Simulation summary

bare Cu(111) versus amorphous SiO2 with 4.1 OH per nm², initial uptake of bis(cyclopentadienyl)cobalt after the inhibitor butanethiol (100 Pa; a layer with a one-molecule gap in each cell wherever it stays), precursor at 10 Pa by transition-state theory on optB88-vdW//r²SCAN+rVV10 (no better than guessing on published processes) (remark: r2SCAN+rVV10 missed its lab check on sticking probabilities; first steps on ideal surfaces, not a film's selectivity; one patch of a glass that a learned potential made; the slab has a lower form; this approach missed its lab check on selectivity; uptake on Cu(111) is rough) => log10 of the uptake selectivity for Cu(111) over SiO₂ (ratio of rates) at 150 °C -17.7, log10 of the uptake selectivity for Cu(111) over SiO₂ (ratio of rates) at 250 °C -15.5